DFT results

[HSE06 with r²SCAN's spin-orbit shift] LaOCl on BiOBr: calculated band gap of BiOBr = 3.08 eV, calculated band gap of LaOCl = 5.90 eV